{"compound": "amorphous InGaZnO4 (cooled at 270 K/ps)", "system": "In atom (bonded to 5 O at 2.05 to 2.27 Å), defect-free, quenched sample 7", "method": "HSE06 on r2SCAN geometries", "remark": "such values missed their lab check, which had only other elements; a learned potential made the glass", "nuclear quadrupole interaction constant C_Q(¹¹⁵In) [MHz]": -203}